Simulation summary

Crystal  Space group  Functional  F_vib(50 K) [meV per atom]  F_vib(100 K) [meV per atom]  F_vib(200 K) [meV per atom]  F_vib(298 K) [meV per atom]  F_vib(600 K) [meV per atom]  F_vib(1000 K) [meV per atom]
In₂S₃ (indium(III) sulfide)  Cmc2₁  r2SCAN+rVV10  35  31  12  -16  -147  -379
MgB₄ (magnesium tetraboride)  Pnma  DFT (r2SCAN)  110  110  106  99  48  -69
MgRhF6  P312  DFT (r2SCAN)  58  56  46  28  -65  -246
In6Se3S2  R-3m  r2SCAN+rVV10  19  11  -18  -59  -228  -513
CsK4I5  Immm  r2SCAN+rVV10  11  -1  -39  -90  -290  -615
O₁₂ReTm₆  R-3  DFT (r2SCAN)  61  58  48  29  -66  -248
BaCsPS₄  Pnma  r2SCAN+rVV10  38  32  11  -21  -158  -399
ClHYb  P4/nmm  DFT (r2SCAN)  76  72  56  32  -76  -271
Ag₃SbS₃ (silver thioantimonite)  P2₁/c  DFT (r2SCAN)  25  18  -10  -48  -209  -482
Mg₃Nb₂O₈  Cmce  DFT (r2SCAN)  73  72  65  51  -28  -186
Ba6Te3Se2S  C2/m  r2SCAN+rVV10  16  8  -22  -65  -241  -534
double perovskite calcium orthotellurate  -  DFT (r2SCAN)  65  63  55  38  -48  -218